Simulation summary

formula  space group  system  functional  remark  result
BiSbTe2  P3m1, #156  -3.6% biaxial strain in the (0001) plane, other dimensions held  PBE+D3(BJ)  -  lowest optical phonon at the zone centre (negative if imaginary) 26.21 cm⁻¹
Os2AuZn4Ga  R-3m, #166  -  RPBE  -  formation energy 0.22 eV/atom
SrSnN2  P4/nmm, #129  -  PET-MAD-S 1.6 (machine-learned potential)  -  formation energy -0.46 eV/atom
Co2Cu3  R-3m, #166  -  DFT-LDA  -  magnetic moment 0.57 μB/atom
MgGeSn2N4  C2  +4.5% shear strain between [001] and [010]  DFT (PBE)  doubtful  electron effective mass 0.46 m_e
CuCrO2  C2/m  +2.4% uniaxial strain along [001], other dimensions held  DFT (PBEsol)  -  mean distance to the nearest neighbour 1.904 Å; shortest distance from O to its first shell of neighbours 1.877 Å; longest distance from O to its first shell of neighbours 1.988 Å
RbPb2PBr2  P-6m2, #187  +2% biaxial strain in the (0001) plane  HSE06@PBE  -  calculated band gap 0.45 eV
PtGeSeTe  R3m, #160  -  DFT (PBE)  -  volume 22.1 Å³/atom